Within rVV10, a sheet of MgGeF4 [P1] (1 layer) is found to have a computed direct gap Eg,dir of 5.414 eV.

The (010) surface of Cs2PdSb2 [Cmcm] (7.5 Å film) was studied in HSE06, where its computed direct gap Eg,dir equals 1.703 eV.

Within HSE06, the KTlS(100) surface [P21/m] (11.1 Å slab) is found to have a computed direct gap Eg,dir of 2.362 eV.

Within HSE06, the CaSnO3(110) surface [Cmcm] (6.0 Å slab) is found to have a computed direct gap Eg,dir of 3.454 eV.

the Ga5NP4(100) surface [Imm2] (7.4 Å slab) was studied in LDA, where its computed direct gap Eg,dir equals 1.564 eV.

Within MS-PBEl, Na2CdSTe [P3m1] is found to have a computed direct gap Eg,dir of 1.668 eV.

The (010) surface of CsAuSe3 [C2/c] (13.1 Å film) was studied in HSE06, where its computed direct gap Eg,dir equals 2.335 eV.

Within PBEsol, the (11-20) surface of SrAg2Te2 [P-3m1] (11.6 Å film) is found to have a computed direct gap Eg,dir of 1.143 eV.

BaCaPb [P4/nmm] was studied in r2SCAN, where its computed direct gap Eg,dir equals 0.458 eV.

Within HSE06, the ordered Mg0.25Zn0.75S0.25Se0.75(010) surface [Cm] (6.0 Å slab) is found to have a computed direct gap Eg,dir of 3.437 eV.

Within r2SCAN, the In3NAsSb(010) surface [Cm] (8.2 Å slab) is found to have a computed direct gap Eg,dir of 0.908 eV.

Within HSE06, the Al2Si2O7(010) surface [C2/m] (8.1 Å slab) is found to have a computed direct gap Eg,dir of 6.508 eV.